Simulation summary

| formula | space group | case | functional | cubic anharmonicity of the forces at classical thermal amplitudes as a percentage of the harmonic term | percent 4-phonon contribution to τ⁻¹ of heat-carrying phonons | tunnelling contribution as a percentage of thermal conductivity |
|---|---|---|---|---|---|---|
| rhodium(IV) fluoride | #43 | at a temperature of 600 K | DFT (r2SCAN) | 25 | 21 | 12 |
| La2OS2 | Pnma | at 300 K | DFT (r2SCAN) | 16 | 5 | 5 |
| Li3AlH6 | R-3 | at 300 K | DFT (r2SCAN) | 20 | 7 | 10 |
| BaLaAgTe<sub>2</sub>Se | #63 | at a temperature of 300 K | r2SCAN+rVV10 | 21 | 8 | 6 |